Simulation summary

Sn2CN4 in Aea2 / GLLB-SC / me*: 0.58 m_0
ordered Sn0.5Si0.5P in P3m1, #156 / DFT-PBE / me*: 0.38 m_0
ordered MoSe0.5S1.5 in P3m1, #156, (0001) biaxial strain, ε = +1.6% / DFT (LDA) / me*: 0.59 m_0
Na2GeO3 (sodium metagermanate) in Cmc2_1, #36, at p = 20 GPa / DFT-r2SCAN / me*: 0.43 m_0